Computed values

amorphous In-Ga-Zn-O (In:Ga:Zn = 1:3:6), O atom (bonded to 1 In and 2 Ga; to 1 In, 2 Ga and 1 Zn without the defect; 2.93 Å from the defect) at an O vacancy holding one H (charge -1; as H on metal; the missing O was bonded to 1 Ga and 3 Zn; nearest metals Zn at 1.4 Å, Zn at 1.4 Å, Zn at 1.6 Å, Zn at 3.4 Å and Zn at 3.4 Å) by DFT (r2SCAN) (remark: such values missed their lab check; a learned potential made the glass; metals trap two of the electrons, and in HSE06 such forms are almost never as stable as charge +1) => oxygen-17 quadrupolar coupling C_Q 3.78 MHz, η$_Q$ 0.80
amorphous In-Ga-Zn-O (In:Ga:Zn = 1:1:4), O atom (bonded to 1 In, 1 Ga and 2 Zn at 1.87 to 2.41 Å), pristine structure from quench run 2 by LAK on r2SCAN geometries (remark: such values missed their lab check; a learned potential made the glass) => oxygen-17 quadrupolar coupling C_Q 3.63 MHz
reaction of an adsorbed hydrogen atom with TiF$_4$* to produce surface-bound TiF$_3$ and HF species on the Si-terminated C49-TiSi$_2$(021) facet (unit cell with a < c < b) by RPBE//rev-vdW-DF2 (remark: this method puts whole depositions too far uphill; the surface itself rearranges) => energy change of the surface reaction, each species adsorbed on its own 1.11 eV
Si_W substitutional defect at the coincidence-site interface of tetragonal-phase WSi$_2$(110) and N-terminated TiN(111), substituting on the most compressed W site, one antisite atom per 0.71 nm², matched at 4:9 surface cells, rotated by 0.2°, TiN strained by 1.2% and 0.4% by DFT (r2SCAN) (remark: not checked against measurements; an idealized interface, with no sites tried inside the TiN; the antisite atom relaxes over 1 Å off that site) => solute segregation energy, referenced to a substitutional site in bulk WSi$_2$ (negative values favour segregation) -5.47 eV
amorphous In-Ga-Zn-O (In:Ga:Zn = 5:1:6), O atom (bonded to 2 In and 1 Ga; 3.42 Å from the defect) at interstitial H (charge +1; as a hydroxyl; nearest metals Zn at 2.4 Å, Zn at 2.6 Å, In at 2.7 Å, In at 2.9 Å and Zn at 3.0 Å) by LAK on r2SCAN geometries (remark: such values missed their lab check; a learned potential made the glass) => oxygen-17 quadrupolar coupling C_Q 4.68 MHz
a-Si:H (10% H, H$_{12}$Si$_{108}$ cell), reaction Si-Si + H2O → Si-OH + H-Si of one molecule with one Si-Si bond, at one 2.43 Å bond picked for a low transition state and for a low product, with the attacked Si bonded to 4 Si, and the leaving Si to 4 Si at angles of 62°, 91° and 119° to the bond by transition-state theory on r2SCAN+rVV10 (remark: not checked against measurements; a learned potential made the glass; some cells of the glass have a lower form; may be several orders of magnitude too high; the highest of 2 saddles; no tunnelling or back reaction) => common logarithm of the rate per bond in s⁻¹ at sorption equilibrium with 1 bar of gas at 25 °C -7.0
4H polytype of SiC (P6₃mc) with aluminum substituted for 2.78% of its silicon atoms (1.3×10²¹ dopants per cm³), neutral impurity under periodic boundary conditions, hexagonal-layer site surrounded by 4 C, site-symmetry group 3m, cell held at the undoped r2SCAN lattice, without spin-orbit coupling by HSE06 on r2SCAN geometries (remark: this method missed its lab check; another form is close in energy, and other methods may prefer it) => optical (conductivity) effective mass of holes in the c direction (undoped host, RBA, same carrier density) 0.937 m0, rigid-band basal-plane (⊥ c) hole optical mass of the dopant-free host at the same carrier concentration 1.08 m0
gas-phase reaction Al(C2H5)2Cl → AlH(C2H5)Cl + C2H4 by optB88-vdW//PBE0-D3(BJ) (remark: the same calculation in ωB97M-V missed its lab check on main-group barriers) => activation enthalpy at 298 K (one step) 117.0 kJ/mol
HfCl4 adsorbed on hydroxylated wurtzite ZnO(10-10), with 3.0 terminal OH, 3.0 bridging OH and 3.0 H2O per nm², coverage 0.75 per nm², intact by RPA@PBEsol//r2SCAN+rVV10 (remark: not checked against measurements; a bond of the surface opens) => binding energy to the surface (negative if bound) -1.94 eV
monoclinic (P21/c) HfO2 with Gd on 6.25% of the cation sites and F on 3.12% of the anion sites, stress-free, one quasi-random Hf30Gd2O62F2 cell by r2SCAN+rVV10 => β 99.2 deg, volume/cation 34.80 Å³
α-cristobalite SiO2(101) with 4.9 single silanols per nm², etch step (*O)3Ge(OH) + HF(g) + H2O(g) → (*O)3GeF + H2O(g) + H2O(g) (HF replacing OH, with H2O as the proton's relay; Ge in place of the reacting Si atom), 1.63 nm² cell by HSE06-D3(BJ)//r2SCAN+rVV10 (remark: not checked against measurements) => simultaneous adsorption energy of both reactant molecules (below zero when bound) -1.27 eV, energy of reaction for infinitely separated reactants and products -0.09 eV, reaction energy from separated reactants to adsorbed products -1.13 eV, energy required to desorb both gaseous products 1.04 eV
amorphous In-Ga-Zn-O (In:Ga:Zn = 2:2:1), In atom (bonded to 5 O; 2.99 Å from the defect) at interstitial H (charge +1; as a hydroxyl; nearest metals In at 2.6 Å, In at 2.8 Å, In at 2.9 Å, In at 3.0 Å and Ga at 3.1 Å) by LAK on r2SCAN geometries (remark: such values missed their lab check, which had only other elements; a learned potential made the glass) => ¹¹⁵In nuclear quadrupole coupling constant (C_Q) -331 MHz
gaseous TaCl5(NHMe2), name: pentachloro(dimethylamine)tantalum by ωB97M-V//ωB97X-D3(BJ) (remark: not checked against measurements; far from the other functionals) => vertical ionisation energy (VIE) 10.66 eV
β-Si$_3$N$_4$ by DFT (r2SCAN) => Si self-force constant along the softest principal axis 33.6 eV/Å², intermediate principal on-site spring constant k$_{mid}$ of silicon 36.5 eV/Å², maximum principal value of the onsite force-constant tensor Φ$_{ii}$ of the silicon atom 38.8 eV/Å²
Si(100)-(2×1), with one OH and one H on each dimer, and every OH on the same side of the row, Cl atom (bonded to Si of the surface) of reacted BCl3 (split into BCl2HO (with OH from the slab, with no bond to the surface) and Cl (on Si)), coverage 0.85 per nm² by PBEsol ΔSCF on r2SCAN+rVV10 geometries (remark: its lab check passed, but had no case like this; other products may be lower) => E$_B$(Cl 2p3/2) (adsorbate-free surface E$_{vac}$ = 0, calibrated to one experimental line) 203.56 eV
clean GaN(10$\bar{1}$0) surface under −3.0% in-plane strain, reaction Ga(CH3)3(g) → Ga(CH3)2* + CH3* (dissociative adsorption; Ga(CH3)2 goes to the N atom and CH3 to the Ga atom) at two bonded surface atoms (bare Ga and bare N), periodic surface cell, 1.24 nm² by HSE06-D3(BJ)//r2SCAN+rVV10 (remark: not checked against measurements) => adsorption energy of the reactant before it reacts (negative values mean binding) -1.98 eV, ΔE$_{rxn}$ from the separated reactants to the product -2.84 eV